optB88-vdW//r²SCAN+rVV10 run on a-HfO2 (6.7 OH/nm²), reaction acetone → C3H5O* + H* (as an enolate), 1.19 nm² cell (remark: not checked against measurements; one patch of a glass that a learned potential made) finished: reaction energy (from the separated reactants to the adsorbed products, with the surface annealed) = -0.51 eV
optB88-vdW//r²SCAN+rVV10 run on pristine TiN(100), reaction C8H18O3P* + H2 → OctPO3H2 + H* at a full inhibitor layer of octylphosphonic acid (bound by OctPO3H2 → PC8H18O3* + ½ H2; 5.0 per nm²), 1.78 nm² cell (remark: r2SCAN+rVV10 missed its lab check on layers' densities and losses) finished: reaction energy (from the separated reactants to the adsorbed products) = 1.29 eV, reaction energy (from the separated reactants to the separated products) = 4.82 eV, desorption energy of the gaseous product = 3.53 eV
r²SCAN+rVV10 run on a-SiO2 (4.1 Si-CH3/nm²), bis(cyclopentadienyl)ruthenium adsorbed, 1.45 nm² cell (remark: one patch of a glass that a learned potential made; the slab may have a lower form) finished: change in the cell's dipole moment on adsorption (positive if its positive end points outward) = 0.01 e Å, zero-point correction to the adsorption energy = 0.03 eV, harmonic entropy of adsorption (250 °C, 1 bar) = -158 J/(mol K)